Calculated properties

Crystal; Symmetry; System; Functional; Remark; Result
Mo3Se2S2; C2/m; -; PET-OMat-S (machine-learned potential); -; lowest optical phonon at the zone centre (negative if imaginary) 134.1 cm⁻¹
Ga2NiTa; P4/mmm, #123; -; DFT-PBEsol; without LO-TO splitting; highest zone-center phonon 254 cm⁻¹
Fe2MgO9Sr3; P3m1, #156; -; PET-OMat-S (machine-learned potential); -; lowest optical phonon at the zone centre (negative if imaginary) 84.16 cm⁻¹
Co2PtPd; Pmmm; -; PET-OMat-S (machine-learned potential); -; lowest optical phonon at the zone centre (negative if imaginary) 91.18 cm⁻¹
CuAuAl2S4; I-4; at 2 GPa; DFT (LDA); -; theoretical smallest direct gap 1.199 eV
WIr2Co; Cmcm; -; MACE-MPA-0 (machine-learned potential); -; volume 13.8 Å³ per atom
NiTeMoO6; P21212; -; r2SCAN+rVV10; not the ground state; volume 12.8 Å³ per atom
Pu2C3-type yttrium sesquicarbide; -; -; PET-OMat-S (machine-learned potential); -; volume 14.0 Å³ per atom
PdV4; Fmmm, #69; under 8 GPa; r2SCAN+SOC; -; theoretical band gap 0.00 eV
SiO2 (silicon dioxide); Cc, #9; [010], [001] shear strain component = +3%; non-SCC DFTB (tight binding); doubtful: this method may have relaxed the cell to another structure than the given one; "energy relative to the unstrained cell -0.895 meV/atom; shear stress 0.761 GPa"
Pd4V5W3; I4mm, #107; I4mm chemical order, 67% hetero-pairs; DFT-HSE06; doubtful: it includes the strain energy of another functional's geometry; formation energy -0.14 eV per atom
AlFe6Ge2; P-62m, #189; -; rMGGAC; -; "density of states within about 0.2 eV of the Fermi level 0.624 states/eV per atom; spin polarisation near the Fermi level -66.37 %; largest spin moment on one atom 2.662 μB"
AsPdYb; P-62m, #189; under 2 GPa; DFT-HSE06; 4f levels left out; theoretical band gap 0.00 eV
ordered SnS0.5Se0.125Te0.375; C2/m, #12; +2% strain along [001], no Poisson relaxation; DFT-r2SCAN; -; "mean distance to the nearest neighbour 2.918 Å; shortest distance from S to its first shell of neighbours 2.831 Å; longest distance from S to its first shell of neighbours 3.341 Å"
Al2HgPo4; I-4, #82; ε_biax = +2% in the (001) plane; DFT-HSE06; -; "theoretical smallest direct gap 0.829 eV; energy relative to the unstrained cell 2.694 meV/atom; mean in-plane stress, positive in tension 0.612 GPa"
C4N4O4Sn; P21/c, #14; -; r2SCAN+D3(BJ); -; volume 14.5 Å³ per atom